r2SCAN+D3(BJ) run on BaCdF4 [Cmcm], on the lattice of BaMgF4 finished: average high-frequency dielectric constant = 2.629, static refractive index n(0) averaged over directions = 1.621